- ordered CsI0.5Cl0.5 (space group P4/mmm): LAK (remark: doubtful: it includes the strain energy of another functional's geometry) mixing enthalpy with respect to Pm-3m CsCl and Pm-3m CsI 56.67 meV atom⁻¹